{"formula": "low-density amorphous structure of InGaZnO4 at 5.53 grams per cubic centimetre", "case": "Zn atom (bonded to 4 O; 2.74 Å from the defect) at interstitial H (charge -1; as a hydroxyl; nearest metals Ga at 2.3 Å, Zn at 2.4 Å, Zn at 2.7 Å, Ga at 2.8 Å and In at 2.9 Å)", "xc": "LAK on r²SCAN geometries", "remark": "such values missed their lab check; a learned potential made the glass; metals trap two of the electrons, and in HSE06 such forms are almost never as stable as charge +1; the sign means little, as η is near 1", "⁶⁷Zn NMR quadrupolar coupling parameter C_Q [MHz]": -14.1}